{"compound": "monoclinic C₂Ca-II(010) surface", "system": "film thickness 6.1 Å", "method": "r2SCAN", "γ_surf [J/m^2]": 0.98}
{"compound": "Al₂Cu(001) surface", "space_group": "Immm", "system": "film thickness 16.6 Å", "method": "PBE", "remark": "doubtful: it includes the strain energy of another functional's geometry", "γ_surf [J/m^2]": 0.93}
{"compound": "β-TaNO", "space_group": "P21/c", "system": "(001) surface, 10.3 Å film", "method": "LDA", "remark": "doubtful: it includes the strain energy of another functional's geometry", "γ_surf [J/m^2]": 2.19}
{"compound": "CoMo₂S₄(100) surface", "space_group": "C2/m", "system": "film thickness 5.5 Å", "method": "PBE", "remark": "doubtful: it includes the strain energy of another functional's geometry", "γ_surf [J/m^2]": 2.43}
{"compound": "MoP(112̄0) surface", "space_group": "P6̄m2", "system": "film thickness 11.2 Å", "method": "PBE", "remark": "doubtful: it includes the strain energy of another functional's geometry", "γ_surf [J/m^2]": 2.44}
{"compound": "Pb2SSe", "space_group": "P4mm", "system": "(110) surface, 9.2 Å film", "method": "PBE", "γ_surf [J/m^2]": 0.22}
{"compound": "orthorhombic GeMgN₂(100) surface", "system": "film thickness 13.7 Å", "method": "LDA", "γ_surf [J/m^2]": 1.94}
{"compound": "CdHg₄Se₅(100) surface", "space_group": "I4̄m2", "system": "film thickness 8.9 Å", "method": "PBE", "γ_surf [J/m^2]": 0.14}
{"compound": "Al₂NP(112̄0) surface", "space_group": "R3m", "system": "film thickness 6.9 Å", "method": "TPSS", "remark": "doubtful: it includes the strain energy of another functional's geometry", "γ_surf [J/m^2]": 0.47}
{"compound": "trigonal Te", "space_group": "P3221", "system": "(0001) surface, 15.9 Å film", "method": "PET-OMat-S (machine-learned potential)", "γ_surf [J/m^2]": 0.37}
{"compound": "O₅Ta₂(010) surface", "space_group": "Pmmn", "system": "film thickness 19.5 Å", "method": "LAK", "remark": "doubtful: it includes the strain energy of another functional's geometry", "γ_surf [J/m^2]": 0.75}
{"compound": "AgGeLi₂(0001) surface", "space_group": "R3̄m", "system": "film thickness 14.4 Å", "method": "rev-vdW-DF2", "remark": "doubtful: it includes the strain energy of another functional's geometry", "γ_surf [J/m^2]": 0.67}
{"compound": "tetragonal gamma-AlLiO₂(001) surface", "system": "film thickness 6.3 Å", "method": "PBE+D3(BJ)", "remark": "doubtful: it includes the strain energy of another functional's geometry", "γ_surf [J/m^2]": 1.82}
{"compound": "MgP₂Sn(110) surface", "space_group": "I4̄2d", "system": "film thickness 6.3 Å", "method": "PBEsol", "remark": "doubtful: it includes the strain energy of another functional's geometry", "γ_surf [J/m^2]": 0.82}
{"compound": "Al₄GaP₅(100) surface", "space_group": "I4̄", "system": "film thickness 13.1 Å", "method": "SevenNet-0 (machine-learned potential)", "γ_surf [J/m^2]": 1.33}
{"compound": "Ge₂W(001) surface", "space_group": "I4/mmm", "system": "film thickness 4.1 Å", "method": "r2SCAN", "remark": "doubtful: it includes the strain energy of another functional's geometry", "γ_surf [J/m^2]": 1.58}
{"compound": "CSZr₂ MAX phase(112̄0) surface", "system": "film thickness 6.8 Å", "method": "r²SCAN+rVV10", "remark": "doubtful: it includes the strain energy of another functional's geometry", "γ_surf [J/m^2]": 2.58}
{"compound": "MgO₃Si(100) surface", "space_group": "C2/m", "system": "film thickness 15.5 Å", "method": "MACE-MPA-0 (machine-learned potential)", "γ_surf [J/m^2]": 0.86}
{"compound": "CGe₃Si₂Sn₂(010) surface", "space_group": "Cm", "system": "film thickness 3.9 Å", "method": "r2SCAN", "remark": "doubtful: it includes the strain energy of another functional's geometry", "γ_surf [J/m^2]": 0.56}
{"compound": "CrO₄Ti(100) surface", "space_group": "Pmn2₁", "system": "film thickness 4.4 Å", "method": "PBEsol", "γ_surf [J/m^2]": 1.33}
{"compound": "AlAsInSb(112̄0) surface", "space_group": "R3m", "system": "film thickness 4.3 Å", "method": "PBE", "remark": "doubtful: it includes the strain energy of another functional's geometry", "γ_surf [J/m^2]": 0.39}
{"compound": "Ag₂Mg(001) surface", "space_group": "Cmcm", "system": "film thickness 4.8 Å", "method": "PET-OMAD-S (machine-learned potential)", "γ_surf [J/m^2]": 0.87}
{"compound": "Cr", "space_group": "Im-3m", "system": "(001) surface, 10.0 Å film", "method": "PBE", "remark": "doubtful", "γ_surf [J/m^2]": 3.65, "experiment": "Cr (Im-3m): mean surface energy = 2.3 J/m² (solid at melting point)"}
{"compound": "B1 CdO(001) surface", "system": "film thickness 7.2 Å", "method": "PBE", "γ_surf [J/m^2]": 0.55, "experiment": "CdO (Fm-3m): mean surface energy = 0.5 J/m² (rough surface enthalpy from heat of dissolution of powder, heat of solution calorimetry)"}